Within ωB97M(2)//PBE0-D3(BJ), the gas-phase reaction cyclo[C(CH2CH3)(SiCl3)CHCHCHCH] → cyclo[C(CHCH3)CHCHCHCH] + SiHCl3 (remark: the same calculation in ωB97M-V missed its lab check on main-group barriers) is found to have an activation enthalpy at 298 K (one step) of 318.6 kJ/mol.
Within r²SCAN-D4//ωB97X-D3(BJ), the gas-phase formation of MoO2(CH3O)I and HI from MoO2I2 and CH3OH by protonolysis (remark: the same calculation in ωB97M-V missed its lab check on activation energies) is found to have an activation enthalpy at 298 K (from separated reactants, singlet path) of 28.3 kJ/mol.
Within CCSD(T)//ωB97X-D3(BJ), the homogeneous gas reaction in which PtCl2(CO) oxidatively adds CH4 to afford PtH(CH3)Cl2(CO) (remark: the same calculation in ωB97M-V missed its lab check on activation energies; its basis overbinds saddles with such heavy atoms, so the barrier is probably too low) is found to have an activation enthalpy at 298 K (from separated reactants, singlet path) of 36.9 kJ/mol.
the gas-phase reaction Hf(N(CH3)2)3Cp + HOSiH2OSiH2OH → Hf(OSiH2OSiH2OH)(N(CH3)2)3 + CpH (path: proton relay through the neighboring OH; second reactant: a molecular model of a pair of neighbouring silanols; surface modeled: silica) was studied in r²SCAN-D4//ωB97X-D3(BJ) (remark: not checked against measurements; the direct proton transfer may be lower), where its activation enthalpy at 298 K (from separated reactants, singlet path) equals 52.1 kJ/mol.
Within PW6B95-D3(BJ)//ωB97X-D3(BJ), the gas-phase reaction HfI4 + SiCl(OSiH3)3 → HfClI3 + SiI(OSiH3)3 (second reactant: a molecular model of a chloride; surface modeled: silica) (remark: not checked against measurements; another of the model's groups binds in the highest saddle, which may lie too low) is found to have an activation enthalpy at 298 K (from separated reactants, singlet path) of 35.3 kJ/mol.
Within r²SCAN-D4//ωB97X-D3(BJ), the gas-phase abstraction reaction of SiF4 with SiH3 to give SiF3 and SiH3F (remark: the same calculation in ωB97M-V missed its lab check on activation energies) is found to have an activation enthalpy at 298 K (from separated reactants, doublet path) of 104.2 kJ/mol.
Within CCSD(T)//PBE0-D3(BJ), the gas-phase reaction SbF3 + H2O → SbF2(OH) + HF (remark: not checked against measurements; the barrier from the reactants' complex may be much higher) is found to have an activation enthalpy at 298 K (one step, from separated reactants) of 31.6 kJ/mol.
the gas-phase reaction SiH2Cl2 → SiHCl + HCl was studied in ωB97M-V//PBE0-D3(BJ) (remark: this method missed its lab check on main-group barriers), where its activation enthalpy at 298 K (one step) equals 295.3 kJ/mol.